Fe$_{3}$S$_{8}$ (space group R-3)
functional: DFT-r2SCAN
d ln M/d ln V: 0.42
bulk modulus −V(∂P/∂V): 106 GPa

ZrTi$_{4}$Mn$_{5}$ (space group P4/mmm)
functional: DFT-r2SCAN
spectral reflectance R(λ) at 450 nm: 45 %
spectral reflectance R(λ) at 550 nm: 43 %
spectral reflectance R(λ) at 633 nm: 46 %
spectral reflectance R(λ) at 650 nm: 47 %

Nb3RhC (space group Cmcm)
functional: DFT-r2SCAN
Nb 4d partial density of states at the Fermi level per eV per Nb atom: 0.89
Rh 4d partial density of states at the Fermi level per eV per Rh atom: 0.69
C 2p partial density of states at the Fermi level per eV per C atom: 0.081

Sc$_{2}$InN (space group Cmcm)
functional: DFT-r2SCAN
unscreened Drude plasma energy: 3.56 eV
minimum unscreened ħω_p over polarizations: 2.54 eV
energy of the lowest plasmon mode: 12.92 eV
solar absorptance at zero transmittance: 52 %
visible light transmission (VLT) through a 10 nm film: 33 %
width of the hyperbolic region: 0.00 eV

KLu$_{2}$CuS$_{4}$ (space group Cmcm)
functional: DFT-r2SCAN
m*$_{DOS}$ (electrons): 0.96 mₑ
effective density of states in the conduction band at 300 K: 2.4e+19 cm⁻³
energy difference between the first and second conduction bands: 0.00 eV
hole eff. mass: 0.87 mₑ
hole DOS mass m$_{dh}$: 1.2 mₑ
effective density of states at the valence band edge at 300 K: 3.2e+19 cm⁻³

KNaTcBr$_{6}$ (space group P-31c)
functional: r2SCAN+rVV10
average QTAIM atomic volume of K: 21.9 Å^3
average QTAIM atomic volume of Na: 9.5 Å^3
average QTAIM atomic volume of Tc: 13.9 Å^3
average QTAIM atomic volume of Br: 40.1 Å^3

YTa$_{2}$Pd$_{9}$ (space group P4/mmm)
functional: DFT-r2SCAN
cell volume per atom: 15.8 Å3/atom

TlPbHgCl$_{5}$ (space group C2/c)
functional: r2SCAN+rVV10
ΔH$_{f}$: -1.10 eV per atom